Calculated properties

Task: estimate the PBE+D3 result for Ga2TeS in P-6m2 (under +1.5% of biaxial strain in the (0001) plane (on the ordered crystal's own axes)).
Answer: calculated ε(lowest unoccupied) − ε(highest occupied) 0.000 eV

Q: What does DFT-r2SCAN give for Ga3PAsSb in P3m1?
A: The calculated ε(lowest unoccupied) − ε(highest occupied) is 0.000 eV.

Q: What does DFT (LDA) give for a Se dopant on an As site (site 3 of 4) in Ga3PAs2 in P3m1 (25% Se doping)?
A: The calculated ε(lowest unoccupied) − ε(highest occupied) is 0.000 eV.

Task: estimate the rSCAN result for a Te dopant on a P site (next to 3 Ga and 1 In) in In2GaP2As in P3m1 (25% Te doping).
Answer: calculated ε(lowest unoccupied) − ε(highest occupied) 0.000 eV

Task: estimate the WC result for TaAs2 in C2/m (under -0.8% of biaxial strain in the (010) plane).
Answer: calculated ε(lowest unoccupied) − ε(highest occupied) 0.000 eV

Task: estimate the SCAN result for a P dopant on a Si site in ordered Ge0.875Si0.125 in P3m1 (sublattice concentration 1/4).
Answer: calculated ε(lowest unoccupied) − ε(highest occupied) 0.000 eV

Task: estimate the B3LYP result for a Zn dopant on a Cu site in CsCuO2 in Cmcm (12.5% Zn doping).
Answer: calculated ε(lowest unoccupied) − ε(highest occupied) 2.296 eV, total magnetic moment per cell 1 μB and largest local spin magnetic moment μ_spin 0.225 μB

Task: estimate the DFT-PBE result for a Ga dopant on an Al site in In2AlAs3 in I-4m2 (sublattice concentration 1/5).
Answer: calculated ε(lowest unoccupied) − ε(highest occupied) 0.031 eV

Q: What does HSEsol give for Y6Sc6In3Si2N13 in P1 (far pair)?
A: The calculated ε(lowest unoccupied) − ε(highest occupied) is 0.000 eV.

Task: estimate the HSEsol result for a Bi dopant on a Te site in ordered GaTe0.25Se0.75 in P3m1 (sublattice concentration 1/4) (remark: doubtful: the step to a band edge, which was taken from another method's bands, may not hold here).
Answer: calculated ε(lowest unoccupied) − ε(highest occupied) 0.000 eV

Task: estimate the r²SCAN+rVV10 result for a neutral S-on-Os antisite in pyrite-type OsS2 in Pa-3 (24-atom cell).
Answer: calculated ε(lowest unoccupied) − ε(highest occupied) 0.000 eV

Task: estimate the DFT-PBEsol result for the neutral Si vacancy (next to 4 Ge) in ordered Ge0.375Si0.625 in Amm2 (supercell of 32 atoms).
Answer: calculated ε(lowest unoccupied) − ε(highest occupied) 0.000 eV